Calculated properties

α-cristobalite SiO2(101) with 4.9 single silanols per nm², surface O atom (bonded to H and Si, and to V of the adsorbate; 0.2 Å below the adsorbate-free surface's top heavy atom) beside the adsorbed product of the step O-VOCl2* + H → O-VOCl* + HCl (earlier: VOCl3 binds at O-H and loses Cl as HCl), coverage 0.61 per nm²; r²SCAN on r²SCAN+rVV10 geometries (remark: the product may have lower forms); Bader charge on O in the ground state -1.44 e; Bader charge on core-ionised O, counting the hole's positive charge -0.89 e
hydroxylated monoclinic HfO2(-111), with 2.3 terminal OH and 2.3 bridging OH per nm², O atom (in C5CrO5; bonded to C, and to Hf of the surface; one of 2 alike) of the adsorbed product of the step Cr(CO)6 → Cr(CO)5* + CO, coverage 0.76 per nm²; r²SCAN on r²SCAN+rVV10 geometries (remark: the product may have lower forms; less sure, as electrons probably drifted into a level that the hole pulls down); Bader charge on core-ionised O, counting the hole's positive charge -0.74 e; change in adsorbate Bader electron population from the ground state to the core-hole state (overestimates electron transfer) 0.15